With optB86b-vdW on r2SCAN geometries, we obtain for Ta impurity in ZrSi2 (zirconium disilicide) (Cmcm) (element-rich limits at μ_i = μ_i(pure element) or where a vacancy formation energy reaches zero, other compounds neglected) (remark: the same calculation in r2SCAN missed its lab check) an equilibrium activation energy of diffusion by Zr vacancies, from its most stable site (Zr-rich) of 9.08 eV and an equilibrium activation energy of diffusion by Zr vacancies, from its most stable site (Si-rich) of 6.43 eV.